According to DFT-PBE, the (10-10) surface of Hf3As2S3 (space group P-62m) (12.3 Å film) has a work function φ of 4.37 eV. At the PW91 level, a (100)-oriented LaIr2As2 surface (space group P4/nmm, #129) (4.3-Å-thick slab) shows a work function φ of 4.04 eV. According to RPBE+D3, a (001)-oriented PbGe5 surface (space group C2/m, #12) (9.8-Å-thick slab) has a work function φ of 4.46 eV. At the DFT-PBEsol level, a (11-20)-oriented L11 PtCo surface (space group R-3m, #166) (8.1-Å-thick slab) shows a work function φ of 4.98 eV. At the DFT-PBE level, a (100)-oriented Ni2CuSn surface (space group Ama2, #40) (8.5-Å-thick slab) shows a work function φ of 4.69 eV. At the optB88-vdW level, a (100)-oriented Pt3Ge2 surface (space group Cmcm, #63) (5.3-Å-thick slab) shows a work function φ of 5.32 eV. At the r²SCAN+rVV10 level, a (110)-oriented SrPd2BiP surface (space group I4mm, #107) (6.6-Å-thick slab) shows a work function φ of 3.63 eV. At the DFT-PBE level, the (001) surface of RuRh (space group C2/m) (18.5 Å film) shows a work function φ of 4.59 eV. At the DFT-PBEsol level, a (10-10)-oriented W2Mo surface (space group P-3m1, #164) (15.4-Å-thick slab) shows a work function φ of 4.41 eV. Experimentally, the (111) surface of Ta (Im-3m) has a work function of 4 eV (bcc, single crystal, (111) face, thermionic emission). According to DFT-PBEsol, the (111) surface of Ta (space group Im-3m) (13.3 Å film) has a work function φ of 3.86 eV. At the optB88-vdW level, the (11-20) surface of NbS (space group P-6m2) (8.2 Å film) shows a work function φ of 4.34 eV. At the DFT-PBEsol level, a (111)-oriented La2MnGa6 surface (space group Fm-3m, #225) (5.1-Å-thick slab) shows a work function φ of 3.45 eV. According to DFT (LDA), a sheet of InSbSe3 has a work function φ of 5.51 eV. At the DFT (LDA) level, the (100) surface of ZrGa3 (space group I4/mmm) (7.8 Å film) shows a work function φ of 4.19 eV. According to RPBE, a thin (10-10)-oriented layer of TiS (film thickness ~8 Å) has a work function φ of 3.75 eV. According to rSCAN, a (11-20) film of Ti (about 9 Å thick, with Ta for the outermost Ti) has a work function φ of 3.85 eV.